Computed values

Q: What does rev-vdW-DF2//r²SCAN+rVV10 give for SiH3(NEt2) adsorbed on amorphous Al2O3 with 7.2 OH per nm² (adsorbed as the whole molecule, 0.90 per square nanometre) (remark: not checked against measurements; one small patch, and a learned potential made the glass; the surface is metastable, as it has a lower form)?
A: The adsorption energy (negative if bound) is -1.09 eV.

Q: What does HSE06-D3//r²SCAN+rVV10 give for RuCp2 adsorbed on chlorinated monoclinic HfO2(-111), with 2.3 terminal Cl and 6.9 bridging Cl per nm² (adsorbed as the whole molecule, 0.76 per square nanometre) (remark: not checked against measurements)?
A: The adsorption energy (negative if bound) is -0.59 eV.

Q: What does RPBE-D3//r²SCAN+rVV10 give for SnCl₄ on α-quartz SiO₂(0001) with 9.7 geminal silanols per nm² (adsorbed as the whole molecule, 0.70 per square nanometre) (remark: the same calculation in r2SCAN+rVV10 missed its lab check)?
A: The adsorption energy (negative if bound) is -0.37 eV.

Q: What does rev-vdW-DF2 give for Al(tBu)3 adsorbed on bare Cu(111) (coverage 0.67 per nm², intact) (remark: the same calculation in r2SCAN+rVV10 missed its lab check)?
A: The adsorption energy (negative if bound) is -0.88 eV.

Task: estimate the ωB97M-V//r²SCAN+rVV10 result for N2O adsorbed on Si(100)-(2×1), with one Cl on each dimer atom (coverage 0.85 per nm², intact) (remark: not checked against measurements; at best metastable, as a reacted form is lower in r2SCAN+rVV10).
Answer: adsorption energy (negative if bound) -0.16 eV

Task: estimate the r²SCAN+rVV10//rev-vdW-DF2 result for MoO₂Cl₂ adsorbed on Mo(110) already carrying 10.7 H adatoms per square nanometre (simulation cell of 1.12 nm² in the surface plane) (remark: the same calculation in rev-vdW-DF2 missed its lab check on clean surfaces; the layer rearranges into a higher form than its reference, and a lower one may exist; it may split as it lands).
Answer: adsorption energy E_ads (negative = bound) -4.45 eV and adsorption energy relative to that on the clean surface (positive = destabilized) 1.12 eV

Q: What does r²SCAN+rVV10//rev-vdW-DF2 give for N₂H₄* on Ru(101̄1) (remark: the same calculation in rev-vdW-DF2 missed its lab check)?
A: The adsorption energy E_ads (negative = bound) is -2.01 eV and the E_f (vs. NH₃(g), H₂(g)) is 0.04 eV.

Q: What does HSE06-D3//r²SCAN+rVV10 give for atomic H adsorbed on fluorinated anatase TiO2(101), with 5.2 terminal F and 5.2 bridging F per nm² (surface concentration 0.86E14 cm-2) (remark: not checked against measurements; the program warned about an electronic state; a self-trapped state could be lower; the gap nearly closes, so it's sensitive to the cell and method)?
A: The adsorption energy (negative if bound) is -1.95 eV and the adsorption energy with respect to 1/2 H₂(g) is 0.31 eV.

Task: estimate the ωB97M-V//r²SCAN+rVV10 result for Pt(MeCp)Me3 adsorbed on bare amorphous InGaZnO4 (adsorbed as the whole molecule, 0.86 per square nanometre) (remark: not checked against measurements; one small patch, and a learned potential made the glass).
Answer: adsorption energy (negative if bound) -1.50 eV

Q: What does HSE06-D3//r²SCAN+rVV10 give for MoOCl₄ adsorbed on 4H-SiC(0001) with monolayer OH termination of the top Si atoms (adsorbed as the whole molecule, 1.02 per square nanometre) (remark: not checked against measurements; the program warned about an electronic state; the gap nearly closes, so it's sensitive to the cell and method; an idealized termination)?
A: The adsorption energy (negative if bound) is -0.64 eV.

Task: estimate the RPBE-D3//r²SCAN+rVV10 result for benzene adsorbed on a free monolayer of MoS2 (adsorbed as the whole molecule, 0.72 per square nanometre) (remark: not checked against measurements).
Answer: adsorption energy (negative if bound) -0.54 eV

Task: estimate the optB88-vdW//rev-vdW-DF2 result for AlCl₃ adsorbed on the Al-terminated (110) surface of γ-TiAl (remark: the same calculation in rev-vdW-DF2 missed its lab check).
Answer: adsorption energy E_ads (negative = bound) -2.00 eV and formation energy referenced to solid Al and gas-phase HCl and H₂ -5.28 eV